Nb2TaHf3C6(010) (C2/m, monoclinic), t_film = 4.8 Å by r2SCAN+SOC → D(E) averaged from about 0.2 eV below to about 0.2 eV above EF 0.453 states/eV per atom
BiCa4Te2Br (I4/mmm, tetragonal), I at the Te position (I(Te)), 1 of 10 replaced by HSE06 → calculated largest Eg near the Fermi energy 1.778 eV, calculated occupied-unoccupied gap 0.000 eV
AgNiSe3(010) (C2/m, monoclinic), t_film = 11.6 Å by r2SCAN → surface formation energy 0.79 J/m^2
Ag2SrS2 (P-3m1, trigonal), Pb at the Sr position (Pb(Sr)), 1 of 9 replaced by PBEsol → calculated largest Eg near the Fermi energy 0.984 eV, calculated occupied-unoccupied gap 0.984 eV
Al4Zn4Mg5 (P-1, triclinic), neutral Mg monovacancy (V(Mg)) (4-fold site), 26-atom host supercell, chemical potentials taken from the elemental phases by PET-MAD-S 1.6 (machine-learned potential) → energy of formation 1.22 eV
Mg3RuPd2Sn3 (P-62m) by PET-MAD-S 1.6 (machine-learned potential) → bulk modulus 89 GPa
zinc(II) selenide(11-20) (R3m, rhombohedral), t_film = 6.0 Å by optB88-vdW → calculated Eg 2.39 eV; vs experiment: bulk ZnSe (F-43m): band gap = 2.69 eV
HgMg3Te2Se2 (Cmm2, orthorhombic) by WC → V/N 30.5 Å3/atom
AgY5S4 (C2/m, monoclinic) by PET-MAD-S 1.6 (machine-learned potential) → Voigt–Reuss–Hill shear modulus 33.56 GPa, Young's modulus (Voigt–Reuss–Hill average) 88.41 GPa, highest phonon frequency at q = 0 for the cell used in the calculation 270.1 cm-1, Poisson's ratio (Voigt–Reuss–Hill average) 0.317, speed of sound (longitudinal, polycrystalline) 4.962 km/s, transverse sound velocity vt of the polycrystalline aggregate 2.568 km/s
scheelite lutetium orthovanadate(101), t_film = 13.5 Å by SevenNet-0 (machine-learned potential) → surface formation energy 0.90 J/m^2
InBiBa2Se5 (Cmc21, orthorhombic), Ti at the Bi position (Ti(Bi)), 25% Ti-doped by HSE06 → calculated largest Eg near the Fermi energy 1.513 eV, calculated occupied-unoccupied gap 1.513 eV, total spin moment ms of the cell 1 μB, largest local magnetic moment (spin contribution) 0.898 μB; vs experiment: undoped InBiBa2Se5 (Cmc21): band gap = 1.4 eV
AlGa2In2N5 (Cm, monoclinic) by vdW-DF-cx → calculated largest Eg near the Fermi energy 0.886 eV, calculated occupied-unoccupied gap 0.886 eV
ZrCl2I2 (P2/c, monoclinic), neutral Cl monovacancy (V(Cl)), 30 atoms/cell by r2SCAN+D3(BJ) → total spin moment ms of the cell 1 μB, largest local magnetic moment (spin contribution) 0.455 μB
Zr4Se3Te5 (Pm, monoclinic), 2D form, number of layers: 1 by MS0 → vacuum work function 4.92 eV
Al6CuNiPt2 (P3m1, trigonal) by EAM (force field) → V/N 15.8 Å3/atom
Zn5Mn2, (001) surface slab, approximately 10 Å in thickness, {11-23}-oriented in the parent hexagonal frame, nickel in place of the outermost manganese by HSE06 (remark: doubtful) → vacuum work function 4.13 eV
CaAuAl (P4/nmm), (100) surface, 10.7 Å film by MS-B86bl → D(E) averaged from about 0.2 eV below to about 0.2 eV above EF 0.590 states/eV per atom
Ni2HfSi2 (I4/mmm, tetragonal), Cd at the Hf position (Cd(Hf)), 1 of 5 replaced by HISS → D(E) averaged from about 0.4 eV below to about 0.4 eV above EF 0.313 states/eV per atom
Mn6V5Si (Cmmm, orthorhombic) by PBEsol+DMFT → calculated Eg 0.00 eV
Y2LaMg5 (I4/mmm, tetragonal) by r2SCAN → a 5.335 Å, unit cell dimension c 15.28 Å
Sn3Cu8Ag (C2, monoclinic) by r2SCAN → a 5.481 Å, b lattice parameter 5.481 Å, unit cell dimension c 11.94 Å
InCu3Ag2(010) (Cm, monoclinic), t_film = 9.1 Å by LDA (remark: doubtful: it includes the strain energy of another functional's geometry) → surface formation energy 1.39 J/m^2
Cd8S6TeSe (Pm, monoclinic) by PET-MAD-S 1.6 (machine-learned potential) → transverse sound velocity vt of the polycrystalline aggregate 1.753 km/s, Debye temperature ΘD from the average sound velocity 196.5 K
Al3PtMg3Ge2 (P-62m, hexagonal), Pb at the Ge position (Pb(Ge)), 1 of 6 replaced by r2SCAN → a 6.834 Å, unit cell dimension c 4.005 Å, average of the 9 shortest interatomic distances from the doping site 2.913 Å, change in average atomic volume 2.830 %